Computed values

compound  symmetry  system  theory  remark  result
MoP  P-6m2  cleavage on the (10-10) plane, WC-type structure, cut between atomic planes 1.87 Å apart, with P outermost on one side and Mo on the other  DFT-r2SCAN  r2SCAN probably overstates the clean faces' magnetism  energy per unit area to pull the two half-crystals rigidly apart by 0.15 Å 0.180 J/m²; energy per unit area to pull the two half-crystals rigidly apart by 0.3 Å 0.609 J/m²; energy per unit area to pull the two half-crystals rigidly apart by 0.45 Å 1.160 J/m²; energy per unit area to pull the two half-crystals rigidly apart by 0.54 Å 1.511 J/m²; energy per unit area to pull the two half-crystals rigidly apart by 0.6 Å 1.745 J/m²; energy per unit area to pull the two half-crystals rigidly apart by 0.8 Å 2.496 J/m²
Fe  Im-3m  (100) cleavage with Sn replacing Fe atoms at the fracture plane, Γ_Sn = 3.22 nm⁻² (1 per 4 primitive 2D cells), cell charge q = 0, cleaved between atomic planes spaced by 1.39 Å  DFT-PBEsol  -  energy per unit area to pull the two half-crystals rigidly apart by 0.25 Å 0.335 J/m²; energy per unit area to pull the two half-crystals rigidly apart by 0.45 Å 0.910 J/m²; energy per unit area to pull the two half-crystals rigidly apart by 0.59 Å 1.376 J/m²; energy per unit area to pull the two half-crystals rigidly apart by 0.65 Å 1.579 J/m²; energy per unit area to pull the two half-crystals rigidly apart by 0.9 Å 2.364 J/m²; energy per unit area to pull the two half-crystals rigidly apart by 1.4 Å 3.498 J/m²
Ir  Fm-3m  cleavage through a sheet of Be on Ir sites in the (111) plane, 3.91 Be per nm² or 1 per 4 primitive cells of the plane, neutral cell, cut between atomic planes 2.22 Å apart  DFT-r2SCAN  -  ideal work of separation (rigid, fully separated) 5.287 J/m²
N1 Ti2  P4₂/mnm  (100) cleavage, anti-rutile-type structure, cut between atomic planes 0.46 Å apart, with Ti outermost on both sides  DFT-r2SCAN  r2SCAN probably overstates the clean faces' magnetism  energy per unit area to pull the two half-crystals rigidly apart by 0.15 Å 0.156 J/m²; energy per unit area to pull the two half-crystals rigidly apart by 0.3 Å 0.541 J/m²; energy per unit area to pull the two half-crystals rigidly apart by 0.45 Å 1.050 J/m²; energy per unit area to pull the two half-crystals rigidly apart by 0.6 Å 1.606 J/m²; energy per unit area to pull the two half-crystals rigidly apart by 0.8 Å 2.338 J/m²; energy per unit area to pull the two half-crystals rigidly apart by 1.05 Å 3.137 J/m²
Ga1 P1  P6₃mc  (10-10) cleavage, wurtzite, cleaved across the 2.22 Å interlayer spacing, mixed Ga/P termination on both faces  DFT-r2SCAN  -  energy per unit area to pull the two half-crystals rigidly apart by 0.15 Å 0.088 J/m²; energy per unit area to pull the two half-crystals rigidly apart by 0.3 Å 0.292 J/m²; energy per unit area to pull the two half-crystals rigidly apart by 0.45 Å 0.553 J/m²; energy per unit area to pull the two half-crystals rigidly apart by 0.55 Å 0.738 J/m²; energy per unit area to pull the two half-crystals rigidly apart by 0.6 Å 0.832 J/m²; energy per unit area to pull the two half-crystals rigidly apart by 0.8 Å 1.190 J/m²
S2 Sn1  P-3m1  (10-10) cleavage, 1T polytype, cleaved between atomic planes 1.06 Å apart, S-terminated on both sides  r2SCAN+rVV10  -  energy per unit area to pull the two half-crystals rigidly apart by 1.05 Å 1.028 J/m²; energy per unit area to pull the two half-crystals rigidly apart by 1.4 Å 1.262 J/m²; energy per unit area to pull the two half-crystals rigidly apart by 1.9 Å 1.459 J/m²; energy per unit area to pull the two half-crystals rigidly apart by 2.6 Å 1.601 J/m²; energy per unit area to pull the two half-crystals rigidly apart by 3.6 Å 1.691 J/m²; ideal work of separation (rigid, fully separated) 1.768 J/m²
Ru  P63/mmc  cleavage through a sheet of Cd on Ru sites in the (0001) plane, 3.95 Cd per nm² or 1 per 4 primitive cells of the plane, neutral cell, cut between atomic planes 2.13 Å apart  DFT-r2SCAN  r2SCAN probably overstates the clean faces' magnetism  energy per unit area to pull the two half-crystals rigidly apart by 0.25 Å 0.398 J/m²; energy per unit area to pull the two half-crystals rigidly apart by 0.45 Å 0.982 J/m²; energy per unit area to pull the two half-crystals rigidly apart by 0.54 Å 1.270 J/m²; energy per unit area to pull the two half-crystals rigidly apart by 0.65 Å 1.622 J/m²; energy per unit area to pull the two half-crystals rigidly apart by 0.9 Å 2.370 J/m²; energy per unit area to pull the two half-crystals rigidly apart by 1.4 Å 3.492 J/m²
Bi2 O2 Se1  I4/mmm  (001) cleavage, anti-ThCr2Si2-type structure, cut between atomic planes 1.81 Å apart, with Se outermost on one side and Bi on the other  DFT-r2SCAN  may depend on the slab's thickness  ideal work of separation (rigid, fully separated) 3.119 J/m²
Li1 O3 Ta1  R3c  (01-12) cleavage, LiNbO₃-type, cleaved between atomic layers 1.03 Å apart to give Li- and O-terminated surfaces  DFT-r2SCAN  -  energy per unit area to pull the two half-crystals rigidly apart by 0.15 Å 0.135 J/m²; energy per unit area to pull the two half-crystals rigidly apart by 0.3 Å 0.435 J/m²; energy per unit area to pull the two half-crystals rigidly apart by 0.45 Å 0.802 J/m²; energy per unit area to pull the two half-crystals rigidly apart by 0.6 Å 1.176 J/m²; energy per unit area to pull the two half-crystals rigidly apart by 0.8 Å 1.641 J/m²; energy per unit area to pull the two half-crystals rigidly apart by 1.05 Å 2.128 J/m²
Al1 Fe1  Pm-3m  (111) cleavage, cleavage between adjacent Fe and Al planes spaced 0.82 Å apart  DFT-r2SCAN  a lower, probably false magnetic state was set aside  energy per unit area to pull the two half-crystals rigidly apart by 0.15 Å 0.167 J/m²; energy per unit area to pull the two half-crystals rigidly apart by 0.3 Å 0.567 J/m²; energy per unit area to pull the two half-crystals rigidly apart by 0.45 Å 1.094 J/m²; energy per unit area to pull the two half-crystals rigidly apart by 0.6 Å 1.677 J/m²; energy per unit area to pull the two half-crystals rigidly apart by 0.65 Å 1.875 J/m²; energy per unit area to pull the two half-crystals rigidly apart by 0.8 Å 2.468 J/m²
BP  F-43m  cleavage on the (100) plane, cut between atomic planes 1.13 Å apart, with P outermost on one side and B on the other  DFT-r2SCAN  may depend on the slab's thickness  ideal work of separation (rigid, fully separated) 7.799 J/m²
Co1 Si2  Fm-3m  (111) cleavage with Ta replacing Co atoms at the fracture plane, fluorite prototype, 2.05 Ta/nm² or 1 per 4 primitive cells in the plane, uncharged cell, cleavage between planes with d = 1.53 Å, Si outermost on both fracture surfaces  DFT-r2SCAN  -  ideal work of separation (rigid, fully separated) 3.331 J/m²